Simulation summary

Task: estimate the r2SCAN+U result for Sr2CoTcO6 [P-1].
Answer: magnetic moment 0.00 μB per atom

Q: What does r2SCAN+rVV10 give for orthorhombic Sr2ZnBi2 [No. 59]?
A: The magnetic moment is 0.00 μB per atom.

Q: What does r2SCAN meta-GGA give for pure-silica chabazite (SiO2)?
A: The energy above competing phases is 21 meV/atom.

Q: What does r2SCAN meta-GGA give for KCuMn2F6 [R32]?
A: The magnetic moment is 0.00 μB per atom.

Task: estimate the HSE06 hybrid DFT result for trigonal InSnGeTe [No. 164].
Answer: theoretical least direct gap 0.38 eV

Q: What does r2SCAN+rVV10 give for orthorhombic SbN [No. 31]?
A: The volume is 18.8 Å³ per atom.

Q: What does DFT (PBE) give for rhombohedral AgRuO3 [No. 167]?
A: The formation energy is -0.64 eV per atom.

Q: What does diffusion Monte Carlo on cohesion (with LDA's fixed nodes) give for cubic BeB2 [No. 216]?
A: The cohesive energy by diffusion Monte Carlo is 5.10 eV per atom.

Q: What does r2SCAN+rVV10 give for tetragonal RbMg2HTe2 [No. 123]?
A: The theoretical band gap is 2.43 eV.

Task: estimate the r2SCAN meta-GGA result for Pa2SiO7 [I222].
Answer: density 6.89 g/cm³, energy above competing phases 451 meV/atom and cohesive energy 6.81 eV/atom

Task: estimate the DFT (PBE) result for Sr2CuTeO6 [I4/m].
Answer: magnetic moment 0.10 μB per atom

Task: estimate the r2SCAN+rVV10 result for orthorhombic Cs2Te5 [No. 63].
Answer: density 5.14 g/cm³ and cohesive energy 2.70 eV/atom